DFT results

1. Si, Sc(Si) center, charge 0, spin 1/2, about Cs symmetry, nucleus: Si with 4 Si at 2.32 to 2.36 Å, 2.32 Å from the atom with the most spin, mean of 2 alike: PBEsol on HSE06 geometries (remark: sensitive to the k-mesh; rough, as it's sensitive to the k-mesh; the isotropic part lacks core polarization) isotropic part of the ²⁹Si hyperfine tensor -0.66 MHz, ²⁹Si anisotropic hyperfine parameter b (with A∥ = a + 2b) -2.35 MHz
2. 4H-SiC (P63mc), vacancy of C next to a vacancy of Si, 4H polytype, charge +1, spin 3/2, on the hexagonal site of C and the hexagonal site of Si, about C3v symmetry, nucleus: Si with 4 C at 1.88 to 1.89 Å, 4.61 Å from the atom with the most spin, mean of 3 alike: HSE06 (remark: a state with opposed spins is lower; not HSE06's ground state; the isotropic part lacks core polarization) isotropic part of the ²⁹Si hyperfine tensor -1.88 MHz, ²⁹Si anisotropic hyperfine parameter b (with A∥ = a + 2b) -0.43 MHz
3. Si2N2O (Cmc21), Cu on Si's site, charge -1, spin 1, about C1 symmetry, nucleus: Si with 1 O at 1.59 Å and 3 N at 1.74 Å, 3.06 Å from the atom with the most spin: HSE06 (remark: the isotropic part lacks core polarization) isotropic part of the ²⁹Si hyperfine tensor -5.75 MHz, ²⁹Si anisotropic hyperfine parameter b (with A∥ = a + 2b) -1.20 MHz
4. low quartz (SiO2), H(i)-Ga(Si), charge +1, spin 1/2, about C1 symmetry, nucleus: Si with 4 O at 1.58 to 1.70 Å, 1.7 Å from the atom with the most spin: DD-PBE0 on HSE06 geometries (remark: HSE06, which gave the structure, may spread the hole too far; the isotropic part lacks core polarization) isotropic part of the ²⁹Si hyperfine tensor 30.4 MHz, ²⁹Si anisotropic hyperfine parameter b (with A∥ = a + 2b) 0.69 MHz